{"formula": "a-InZnO (In:Zn = 5:1)", "case": "O atom (of a hydroxyl; neighbours In at 2.23 Å (which has 5 O), In at 2.23 Å (5 O), In at 2.27 Å (6 O); H at 0.988 Å; 0.99 Å from the defect) at interstitial H (charge +1; as a hydroxyl; nearest metals In at 2.6 Å, In at 2.8 Å, In at 2.9 Å, In at 2.9 Å and In at 3.1 Å), convolved with a 1 eV broadening function, energies calibrated on the observed peak of ZnO", "xc": "r2SCAN with half a core hole", "remark": "not checked against measurements; a learned potential made the glass", "maximum cross-section σ_max of the 1st of 3 O K-edge absorption peaks [Mb]": 0.75, "maximum cross-section σ_max of O K-edge absorption peak 2 of 3 [Mb]": 1.28, "photoabsorption cross-section σ at the 3rd of 3 O K-edge peaks [Mb]": 0.54}